First-principles data

Mn₅Si₃ [P6₃/mcm], Sb at the Si position, Sb doping level: 8.33%
functional: PBEsol+DMFT
largest paramagnetic-state d-shell local moment at long times: 1.955 μ_B
max. instantaneous d moment: 2.659 μ_B

InTi₂N [P6₃/mmc], Sn at the Ti position, 1/16 substitution
functional: HSE06
DOS within ~0.4 eV of EF: 0.360 states/eV per atom

B2 AlPd, Ga at the Pd position, 1/16 substitution
functional: HSE06
substitution energy: 2.14 eV

Al₈Mn₅ [R3m], Ni at the Al position (next to 8 Al and 4 Mn), 1/16 substitution
functional: r²SCAN
remark: doubtful: the cell isn't fully relaxed
substitution energy: -0.84 eV

BeRbCl₃ [C2/m]
functional: PBEsol
theoretical widest band gap in the vicinity of the Fermi level: 5.600 eV
theoretical highest occupied to lowest unoccupied eigenvalue gap: 5.600 eV

Al₃PtTaTi [Amm2]
functional: BEEF-vdW
DOS within ~0.4 eV of EF: 0.487 states/eV per atom

Fe₂Zr₃Si₃ [Cmcm], Ge at the Si position (next to 2 Fe and 7 Zr), 1/18 substitution
functional: PET-MAD-S 1.6 (machine-learned potential)
substitution energy: 0.16 eV

Al₂ZnLaSi [I4mm], neutral Si-on-Zn antisite, 25-atom simulation cell
functional: r²SCAN
DOS within ~0.4 eV of EF: 0.393 states/eV per atom